{"compound": "tetragonal LaAlN2", "space_group": "I-42d", "method": "r2SCAN+rVV10", "E_form [eV atom⁻¹]": -1.48}